Calculated properties

According to r²SCAN+rVV10, a Si atom (bonded to N and 3 C) of intact adsorbed SiMe3(NEt2) on bare W(110) surface (0.88 nm⁻² coverage) has a bonded Si–N distance of 1.83 Å, a shortest Si–C bond of 1.86 Å, a longest Si–C bond of 1.88 Å and a height relative to the topmost heavy atom of the surface before adsorption of 3.7 Å.

According to r²SCAN+rVV10, a surface Si atom (bonded to N and 2 Si, and to C of the adsorbate; 1.5 Å below the adsorbate-free surface's top heavy atom) beside reacted C2H4 (inserted into a surface Si-Si bond) on NH$_{2}$/H-terminated Si(100)-(2×1) (one of each per dimer, all NH$_{2}$ on the same side of the dimer row) (0.85 nm⁻² coverage) (remark: other products may be lower) has a bonded Si–N distance of 1.74 Å, a Si-Si bond length (min) of 2.35 Å, a maximum Si–Si bond length of 2.40 Å and a silicon–carbon bond distance to the adsorbate of 1.90 Å.